Calculated properties

- ScMg2H7 (space group I4/mmm): r²SCAN cell volume per atom 7.8 A^3/atom
- Heusler Ru2MnSi (space group Fm-3m): r²SCAN G 144 GPa, Young's modulus 364 GPa
- Cs2SnI3Br3 (space group Fmm2): r2SCAN+rVV10 crystal density 4.70 g/cm3, signed distance to the hull of all other phases (positive above) 11 meV atom⁻¹, cohesion energy 2.79 eV per atom
- YPtAs (space group P-62m): r²SCAN formation enthalpy -1.27 eV per atom
- Sc₂MgBe (space group Fm3̄m): r²SCAN formation enthalpy 0.06 eV per atom
- HgF₂ (space group P6₃/mmc): r²SCAN formation enthalpy -1.49 eV per atom [experiment: HgF2 (fluorite (C1), Fm-3m): formation enthalpy = -422.6 kJ/mol (298.15 K)]
- Sr2CoTiO6 (space group Fm-3m): r2SCAN+U maximum local magnetic moment 0.96 Bohr magnetons, saturation magnetization 0.00 T, energetic preference for ferromagnetism over the lowest-lying alternative ordering -3 meV per magnetic atom
- La2Co3 (space group Cmce): r²SCAN crystal density 7.56 g/cm3, cohesion energy 4.43 eV per atom, DOS at EF 0.69 per eV per atom